Ba2ZnO3 (Pnma) was studied in LDA (remark: doubtful: it includes the strain energy of another functional's geometry), where its formation enthalpy equals -2.65 eV/atom.

Within HSE, trigonal NbTiAl10 (#149) is found to have a formation enthalpy of -0.22 eV/atom.

hexagonal Al2C (#194) was studied in r²SCAN, where its formation enthalpy equals -0.11 eV/atom.

Within optB86b-vdW, hexagonal ZrPd2Zn (#194) is found to have a formation enthalpy of -0.64 eV/atom.

Within HSE, orthorhombic Sc2Zn2Sn (#65) is found to have a formation enthalpy of -0.48 eV/atom.

Zr2S2SeTe (P3m1) was studied in rVV10, where its formation enthalpy equals -1.38 eV/atom.

Within rVV10, rhombohedral SnBi2S2Te2 (#160) is found to have a formation enthalpy of -0.38 eV/atom.

HgGaSbTe (R3m) was studied in r²SCAN, where its formation enthalpy equals -0.21 eV/atom.

Within HSE, rhombohedral NaLuBi2O6 (#146) is found to have a formation enthalpy of -1.75 eV/atom.

Within r²SCAN+rVV10, orthorhombic PbGe3Si6 (#44) (remark: doubtful: it includes the strain energy of another functional's geometry) is found to have a formation enthalpy of 0.12 eV/atom.

Within LDA, rhombohedral Fe2NiTe3 (#167) (remark: doubtful: it includes the strain energy of another functional's geometry) is found to have a formation enthalpy of 0.08 eV/atom.

Within GGA-PBEsol, InAl3P2Sb2 (R3m) is found to have a formation enthalpy of -0.21 eV/atom.

Within GGA-PBEsol, orthorhombic InGa2Al3As6 (#25) is found to have a formation enthalpy of -0.34 eV/atom.

Within r²SCAN+D3(BJ), triclinic Ba5Ca3Cd2 (#1) is found to have a formation enthalpy of -0.11 eV/atom.

Mg3Rh2PtIn3 (P-62m) was studied in PET-OMat-S (machine-learned potential), where its formation enthalpy equals -0.46 eV/atom.

trigonal YScCu2O4 (#164) was studied in GGA-PBEsol, where its formation enthalpy equals -2.38 eV/atom.

rhombohedral Al5N3P2 (#166) was studied in PET-OMAD-S (machine-learned potential), where its formation enthalpy equals -0.73 eV/atom.

tetragonal Pb4CdS5 (#79) was studied in GGA-PBEsol, where its formation enthalpy equals -0.55 eV/atom.

Co2NiCdN (P4/mmm) was studied in GGA-PBEsol, where its formation enthalpy equals -0.07 eV/atom.

Within MS-PBEl, rhombohedral NiCoO2 (#166) is found to have a formation enthalpy of -0.95 eV/atom.

Within LDA, tetragonal Ge2Si (#140) is found to have a formation enthalpy of 0.35 eV/atom.

Within HSE, ZrPtS2Te2 (P3m1) (remark: doubtful: it includes the strain energy of another functional's geometry) is found to have a formation enthalpy of -1.05 eV/atom.

Within rSCAN, cubic Mg3HgS4 (#215) (remark: doubtful: it includes the strain energy of another functional's geometry) is found to have a formation enthalpy of -1.32 eV/atom.

Within PET-OMat-S (machine-learned potential), rhombohedral Sc6GaN7 (#148) is found to have a formation enthalpy of -1.67 eV/atom.